With rev-vdW-DF2, we obtain for the reaction Al(C2H5)2(EtCp)* → Al(C2H5)(EtCp)* + C2H5* on Al/Ni-terminated NiAl(110) (remark: this method missed its lab check; a bond is so stretched that an adsorbate may be little more than its pieces; the path may not begin at the reactant's pose) an activation barrier from the adsorbed reactant of 0.23 eV.
With r2SCAN+rVV10//rev-vdW-DF2, we obtain for TiHNF* → TiNF* + H* on N/Ti-terminated TiN(100) (remark: this method puts whole depositions too far uphill) a reaction energy (each species adsorbed separately) of 1.20 eV.
With RPBE ΔSCF on r2SCAN+rVV10 geometries, we obtain for a surface Ru atom (bonded to O and 9 Ru, and to Cl of the adsorbate; 1.1 Å below the adsorbate-free surface's top heavy atom; one of 2 alike) beside reacted MoOCl4 (split into Cl3MoO (on O and Ru) and Cl (on Ru)) on Ru(0001), with a quarter layer of O in hcp hollows (2×2) (coverage 0.99 per nm²) (remark: its lab check passed, but had no case like this; other products may be lower) a core-level Ru 3d5/2 binding energy (from the Fermi level, calibrated to one measured line) of 280.14 eV and a core-level Ru 3d5/2 binding-energy shift (relative to the substrate's own line) of 0.15 eV.
With LAK ΔSCF on r2SCAN geometries, we obtain for an In atom (neighbours O at 2.06, 2.15, 2.18 and 2.26 Å; H at 1.94 Å; nearest metal Ga at 2.95 Å; 1.94 Å from the defect) at an O vacancy holding two H (charge 0; as two H on metals; the missing O was bonded to 2 In and 1 Zn; nearest metals In at 2.1 Å, In at 2.1 Å, Zn at 2.2 Å, In at 3.2 Å and Zn at 3.2 Å) in amorphous phase of In-Ga-Zn-O with 5:1:3 cation stoichiometry (remark: not checked against measurements; a learned potential made the glass) a core-level In 3d binding-energy shift (relative to its element's mean in the defect-free film) of 0.62 eV.